We ran optB88-vdW//rev-vdW-DF2 on molecularly adsorbed cyclohexa-1,3-diene on molybdenum (111) (chd: 1,3-cyclohexadiene) (remark: the same calculation in rev-vdW-DF2 missed its lab check on binding energies) and found that its free energy of adsorption with harmonic vibrational contributions at 200 °C and 10 Pa is -1.07 eV, its free energy of adsorption with harmonic vibrational contributions at 300 °C and 10 Pa is -0.79 eV and its free energy of adsorption with harmonic vibrational contributions at 400 °C and 10 Pa is -0.51 eV.